DFT results

Task: estimate the the Bethe-Salpeter equation (on r2SCAN's bands) result for zircon-type scandium orthoarsenate (gap: G0W0).
Answer: lowest singlet exciton binding energy from the Bethe–Salpeter equation 0.646 eV, energy separation from S1 to the first bright excitonic state 459 meV and energy difference ΔE between the first non-dark singlet state and the lowest singlet state 336 meV

Task: estimate the r2SCAN+rVV10 result for Na3Nb5O15Rb2 (R3c).
Answer: largest ratio of the squared effective piezoelectric coefficient e31,f to the absolute permittivity 114.5 GPa

Task: estimate the r2SCAN result for LaN2Ru (P4/mmm).
Answer: average volume per atom 14.1 A^3/atom

Task: estimate the r2SCAN result for AuHLu (P-6m2).
Answer: ΔHf -0.57 eV/atom

Q: What does Boltzmann equation in PET-OMat, on a structure that the potential relaxed and DFT didn't give for B2BaHfO6 (R-3) (temperature: 300)?
A: The orientationally averaged κph at room temperature from the BTE with MLIP force constants is 2.08 W/mK, the largest eigenvalue of the κl tensor at room temperature (MLIP + BTE) is 2.27 W/mK, the smallest eigenvalue of κ_lat (ML potential, phonon BTE, T = 300 K) is 1.71 W/mK, the κph anisotropy ratio (max/min, 300 K, MLFF + BTE) is 1.32, the directionally averaged lattice thermal conductivity κL of the isotopically pure crystal at room temperature from the phonon BTE with an ML potential is 2.11 W/mK and the MLIP-BTE average phonon linewidth normalized by frequency at room temperature is 4.5 %.

Task: estimate the G0W0 with the Wannier-Mott model (from r2SCAN) result for TlBa2NbO6 (Fm-3m) (remark: estimated for the indirect exciton, with the direct one at 4.01 eV, and with the binding by the Wannier-Mott model).
Answer: calculated optical band gap (G0W0-BSE) 3.86 eV

Q: What does r2SCAN give for sodium lanthanum oxide (P4/nmm)?
A: The ΔHf is -2.77 eV/atom.

Q: What does r2SCAN give for ErO6Sc3 (I2_12_12_1)?
A: The average volume per atom is 12.5 A^3/atom.

Task: estimate the DD-RSH-CAM with spin-orbit coupling result for Cl6Cs2NaSb double perovskite.
Answer: calculated bandgap difference (lowest direct − fundamental, DD-RSH-CAM) 0.20 eV

Task: estimate the r2SCAN, from the optical spectrum result for CoFeScSi2 (I-4m2).
Answer: Drude plasma frequency 4.43 eV

Q: What does r2SCAN give for Cu3La3P4 (I-43d)?
A: The low-frequency dielectric constant is 26.3.

Task: estimate the r2SCAN result for Bi2ClO4Y (P4/mmm).
Answer: ε∞ 5.14

Q: What does r2SCAN give for BaH2O14P4Si (P-1)?
A: The ΔHf is -2.42 eV/atom.

Q: What does r2SCAN+U give for CdCo2O4 (Fd-3m)?
A: The shear modulus of elasticity is 62 GPa and the Young's modulus is 169 GPa.

Q: What does r2SCAN give for FeGe2MnTc4 (P4/mmm)?
A: The magnetic moment is 0.00 μB/atom.

Task: estimate the PBEsol with the coupling to phonons result for HfPd5 (P-62m).
Answer: electronic specific heat coefficient γ 4.27 mJ/(mol K²)

Q: What does rev-vdW-DF2 give for Na2ReNCl4 (P4mm)?
A: The crystallographic density Dx is 3.56 g cm⁻³.

Q: What does r2SCAN with independent particles and HSE06's gap, where absorption reaches 1 per μm give for stannous oxide (Pmc2_1) (gap: HSE06, wavelength: 589, thickness: 500) (remark: by direct transitions alone, 0.60 eV above the indirect gap)?
A: The photon energy at α = 1 × 10⁴ cm⁻¹ is 2.10 eV.

Q: What does r2SCAN give for BiF4La3O4 (P-43m)?
A: The crystallographic density Dx is 6.75 g cm⁻³, the decomposition energy ΔEd (compound minus competing phases) is 78 meV/atom and the E_coh is 5.95 eV/atom.

Q: What does r2SCAN give for gold(III) phosphate (C2/c) (remark: without LO-TO splitting)?
A: The top zone-centre optical mode is 1094 1/cm.

Q: What does r2SCAN, from the Fermi surface give for FeNi3H (Pm-3m)?
A: The average plasma frequency ωp is 3.90 eV.

Q: What does r2SCAN give for InNbO6W (Imma)?
A: The calculated bandgap energy is 2.74 eV.

Q: What does HSE06 with spin-orbit coupling give for AuSbTe (Pca21)?
A: The HSE06+SOC band gap is 0.60 eV, the HSE06 spin-splitting energy ΔE at the VBM is 39 meV, the HSE06 Rashba coefficient αR at the VBM is 0.74 eV Å, the proportion of spin along one axis at the top of the valence band (HSE06 functional) is 100 %, the overall uniaxial spin fraction at the valence band maximum in HSE06 is 62 % and the conduction-band-edge spin splitting calculated with HSE06 is 91 meV.

Task: estimate the r2SCAN result for AlNi2Si3 (Pn-3m).
Answer: flat-surface solar absorptance 46 %, −ε1/ε2 at 250 nm 0.02, reflectivity at 250 nm 47 % and visible light transmittance of a film 10 nm thick 30 %

Task: estimate the r2SCAN result for As8O11 (P1).
Answer: ΔHf -1.17 eV/atom

Q: What does r2SCAN give for Pb2DyTaO6 (C2/c) (remark: 4f moments left out)?
A: The magnetic moment is 0.00 μB/atom.

Task: estimate the r2SCAN+rVV10 result for CrFO2Sn (P4mm).
Answer: crystallographic density Dx 5.96 g cm⁻³, decomposition energy ΔEd (compound minus competing phases) 165 meV/atom and E_coh 4.86 eV/atom

Task: estimate the HSE06 result for lithium tungsten oxide (P-1).
Answer: calculated bandgap energy 4.70 eV
When Li2WO4 (R-3) is measured, the optical gap is 3.5 eV (indirect-transition Tauc fit, Kubelka-Munk Tauc plot).

Q: What does r2SCAN+rVV10 give for Ag3AuTe2 (I4132)?
A: The ΔHf is -0.08 eV/atom.

Q: What does PBEsol give for CaSn3 (Pm-3m)?
A: The bulk resistivity at room temperature is 17.4 μΩ cm.

Q: What does r2SCAN give for HgO6SrTi2 (Pmc2_1)?
A: The average volume per atom is 11.9 A^3/atom.

Q: What does r2SCAN give for AcAu2CsHg2 (P-3m1)?
A: The ΔHf is -0.55 eV/atom.